First-principles data

hydroxylated α-Al2O3(0001) surface with 15.3 nm⁻² of bridging OH, reaction O-H* + AsCl3 → O-AsCl2* + HCl (first ligand exchange), A_cell = 1.37 nm² by RPBE//r2SCAN+rVV10 (remark: not checked against measurements) → adsorption energy before reaction (negative if bound) 0.07 eV, reaction energy (from the separated reactants to the separated products) 0.48 eV, reaction energy (from the separated reactants to the adsorbed products, before desorption) 0.45 eV, desorption energy of the gaseous product 0.03 eV
CH4* → CH3* + H* on Ru(10-15) precovered with 7.4 × 10¹⁴ CH3 cm⁻², slab cell with a surface area of 1.35 nm² by harmonic transition-state theory on rev-vdW-DF2 (remark: this method missed its lab check on clean surfaces' barriers) → log10 of the forward rate constant in s⁻¹ (200 °C) 1.2, log10 of the forward rate constant in s⁻¹ (300 °C) 2.9, log10 of the forward rate constant in s⁻¹ (400 °C) 4.0, log10 of the backward rate constant in s⁻¹ (300 °C, per site at unit coverages) 9.6, log10 of the reaction probability per collision from the gas (300 °C, if the layer doesn't block it) -8.7
Ge dangling bond, two Ge and one Si backbonds, near the SiO2/Si0.25Ge0.75(001) interface with relaxed Si0.25Ge0.75, 0.5 Å into the Si0.25Ge0.75 from interface 2, total charge 0, reaction: Ge• + NH3 → Ge-NH2 + H by HISS (remark: one path at one site in one model; the bonds that change differ from those named; the released atom ends up bonded, not free; an end point may not be fully relaxed; not checked against measurements) → reverse barrier 0.64 eV
amorphous SiO2 with 2.1 OSiMe3 and 2.1 OH per nm², one impact of a neutral 50 eV Ar atom, incident along the normal, aimed at a point 0.1 Å from the highest Si atom, on a line that passes 1.55 Å from H 1.8 Å above the top and 1.67 Å from H 1.9 Å above the top, slab at 0 K by r2SCAN molecular dynamics (remark: one trajectory, not a mean; a learned potential made the glass) → greatest depth of the Ar (below the host's highest atom, negative above it) -1.03 Å, closest approach of the projectile to any C atom 1.96 Å, closest approach of the projectile to any H atom 1.84 Å, closest approach of the projectile to any O atom 2.79 Å, closest approach of the projectile to any Si atom 1.37 Å
amorphous In-Zn oxide (In:Zn = 2:1), O atom (bonded to 4 In; to 3 In without the defect; 2.45 Å from the defect) at an O vacancy holding one H (charge +1; as H on metal; the missing O was bonded to 3 In and 1 Zn; nearest metals In at 1.9 Å, In at 2.3 Å, In at 2.3 Å, Zn at 2.7 Å and In at 3.3 Å) by r²SCAN (remark: not checked against measurements; a learned potential made the glass; without the cell's charged background, about 0.2 eV higher per unit of positive charge; with the core hole its sign may differ) → initial-state O 1s binding-energy shift (relative to its element's mean in the defect-free film) 0.26 eV, initial-state O 1s binding-energy shift (relative to the same atom without the defect) 0.25 eV
amorphous In-Ga-Zn oxide (In:Ga:Zn = 1:1:2), H atom (neighbours Ga at 1.69 Å (which has 3 O), Zn at 1.88 Å (3 O), Zn at 1.89 Å (3 O); nearest O at 2.55 and 2.71 Å) at an O vacancy with one H 3.4 Å away (charge -1; as H on metal; the missing O was bonded to 1 Ga and 3 Zn; the metals nearest to the vacant site are Zn at 1.5 Å, Ga at 1.6 Å, Zn at 2.8 Å, Zn at 3.3 Å and Zn at 3.4 Å) by LAK on r2SCAN geometries (remark: such values missed their lab check, which had only other elements; a learned potential made the glass; metals trap two of the electrons, and in HSE06 such forms are almost never as stable as charge +1; the sign means little, as η is near 1) → quadrupole coupling C_Q of ²H 0.047 MHz, field-gradient asymmetry η 0.92
Ga3AlP4 in P-43m, #215, Pd_Al, chemically ordered alloy, growth conditions giving the lowest formation energy, Δμ(Pd) = -0.74 eV, Δμ(Al) = -1.12 eV with respect to elemental Pd and Al by r2SCAN with HSE06 band edges (remark: the defect may not keep this charge in a larger cell; not checked against measurements) → formation energy with Fermi level at valence band top (charge +3) 2.34 eV
clean m-HfO2(-111), adsorbed product of the step Sn(NMe2)4 → Sn(NMe2)3* + NMe2*, surface concentration Γ = 0.76 nm⁻² by r2SCAN on r2SCAN+rVV10 geometries (remark: the product may have lower forms) → shift of the vacuum level by the adsorbate (relative to the adsorbate-free surface) -0.98 eV
pristine tantalum (110) substrate, C atom (in C5O5W; bonded to O and W; one of 2 alike) of reacted W(CO)6 (split into C5O5W (on Ta) and CO (on Ta)), surface concentration Γ = 0.81 nm⁻² by r2SCAN ΔSCF on r2SCAN+rVV10 geometries (remark: its lab check passed, but had no case like this; other products may be lower) → core-level C 1s binding energy (from the Fermi level, calibrated to one measured line) 285.72 eV
reaction Co(EtCp)* + H* → Co* + EtCpH* on Co/Si-terminated CoSi2(110), EtCpH: 1-ethylcyclopentadiene by harmonic transition-state theory on r2SCAN+rVV10//rev-vdW-DF2 (remark: the same calculation in rev-vdW-DF2 missed its lab check on barriers) → log10 of the forward rate constant in s⁻¹ (200 °C, per site at unit coverages) 3.5, log10 of the forward rate constant in s⁻¹ (300 °C, per site at unit coverages) 5.2, log10 of the forward rate constant in s⁻¹ (400 °C, per site at unit coverages) 6.5, log10 of the backward rate constant in s⁻¹ (300 °C, per site at unit coverages) 2.8
the aqueous equilibrium [Ga(H2O)6]³⁺ + C5H10NO2S⁻ ⇌ [Ga(C5H10NO2S)(H2O)4]²⁺ + 2 H2O, ligand, in any protonation state: L-methioninate by LC-ωPBE-D3(BJ)/SMD//B3LYP-D4 with no outer waters (remark: the same calculation in ωB97M-V/SMD missed its lab check; the method's mean absolute error on like measurements is 10.4 log units) → log10 of the binding constant at 25 °C 23.9
the reaction Ru(tmm)(CO)3* → Ru(CO)3* + tmm* on Al-terminated RuAl(100) precovered with 3.1 CH3CH(CH2)CH3 per nm², 1.61 nm² cell, tmm: trimethylenemethane by harmonic transition-state theory on r2SCAN+rVV10//rev-vdW-DF2 (remark: the same calculation in rev-vdW-DF2 missed its lab check on clean surfaces' barriers; only an estimate, as no saddle converged; may be too fast, as any rise to the separated fragments isn't counted) → log10 of the forward rate constant in s⁻¹ (200 °C) -20.3, log10 of the forward rate constant in s⁻¹ (300 °C) -14.5, log10 of the forward rate constant in s⁻¹ (400 °C) -10.5, log10 of the reaction probability per collision from the gas (300 °C, if the layer doesn't block it) -23.5